Computed values

Task: estimate the PET-OMat-S (machine-learned potential) result for MgSTe3Zn3 in Amm2.
Answer: atomic volume 28 Å³/atom

Q: What does HSEsol give for GeTiV in I4/mmm (uniaxial strain ∥ [100]: +0.5%)?
A: The atomic volume is 14 Å³/atom.